Calculated properties

a-InGaZnO4 (cooling rate 270 K/ps), Zn atom (bonded to 4 O; 2.10 Å from the defect) at an O vacancy holding one H (charge +1; as H on metal; the missing O was bonded to 1 Ga and 3 Zn; nearest metals Ga at 1.8 Å, Zn at 2.1 Å, Zn at 2.3 Å, Zn at 2.8 Å and Zn at 2.9 Å) by LAK on r2SCAN geometries (remark: such values missed their lab check; a learned potential made the glass) → ⁶⁷Zn quadrupole coupling constant (C_Q) 36.8 MHz